Computed values

Crystal, Space group, Functional, Remark, Formation energy [eV/atom]
ordered Ge0.1Si0.9, "I-4, no. 82", PBEsol, -, 0.00
CaGe2AsP, "P2/m, no. 10", HSE06, doubtful: it includes the strain energy of another functional's geometry, -0.42
AuHfTi, "P4/nmm, no. 129", HSE06, -, -0.24
Al4GaN2P3, "I-4m2, no. 119", PBEsol, -, -0.65
ordered YInSe1.5S1.5, "P1, no. 1", r²SCAN+D3(BJ), doubtful: it includes the strain energy of another functional's geometry, -1.51
TiSi2C3, Imm2, PBEsol, -, -0.10
ordered Ga0.2Al0.8Sb, "Cm, no. 8", PET-OMat-S+D3(BJ) (machine-learned potential), -, -0.06
Ru4Mo3V, "P-6m2, no. 187", MACE-MPA-0 (machine-learned potential), -, 0.04
AlScMgO4, "R3m, no. 160", r²SCAN+rVV10, -, -3.48
Hf3Bi, Pm-3n, r²SCAN+rVV10, -, -0.07
MgRuIrGa, F-43m, LDA, -, -0.25
Sn2S3Te, Pm, BEEF-vdW, -, -0.31
NiNbSi, "P63mc, no. 186", LDA, -, -0.63
ordered In0.5GaAl0.5NP, "Pm, no. 6", PBEsol+D3, -, -0.40
InAgCa2, "P4/mmm, no. 123", TPSS, -, -0.36
Sr2SbBr, "R-3m, no. 166", PBEsol, -, -1.51
Sn2NaAgBr6, "R3, no. 146", SCAN+rVV10, doubtful: it includes the strain energy of another functional's geometry, -1.04
ZnSr3O4, "I-42m, no. 121", PBEsol, -, -2.34
SnTi6Sb2, "P-62m, no. 189", vdW-DF-C09, doubtful: it includes the strain energy of another functional's geometry, -0.37
ordered GaP0.2As0.4Sb0.4, "R3m, no. 160", PET-OMAD-S (machine-learned potential), -, -0.21
ordered CdSe0.2Te0.8, "I-4, no. 82", r2SCAN, -, -0.60
InRu2Zr, "Fm-3m, no. 225", PET-OMat-S (machine-learned potential), -, -0.36
CuGeSiP3, "Cm, no. 8", PET-OMAD-S (machine-learned potential), -, -0.17
Cr4NbSc, "F-43m, no. 216", MACE-MPA-0 (machine-learned potential), -, 0.01
AuScF6, "R-3, no. 148", PBEsol, -, -2.30
NiPdNbTa, "P4mm, no. 99", LDA, -, -0.26
ordered Zr0.5Ti0.5Se3, "Pm, no. 6", HSE06+D3(BJ), -, -1.11
SnZnSeTe, Pm, LDA, doubtful: it includes the strain energy of another functional's geometry, -0.27
ScNiCoIn, F-43m, RPA@PBEsol, doubtful: it includes the strain energy of another functional's geometry, -0.34
Al4GeAs2Se, I-42m, r²SCAN+D3(BJ)-ATM+SOC, doubtful: it includes the strain energy of another functional's geometry, -0.51
ZrCd2N2, "P-3m1, no. 164", LDA, -, -0.95
ordered GaP0.8As0.2, "Imm2, no. 44", PET-OMAD-S (machine-learned potential), -, -0.38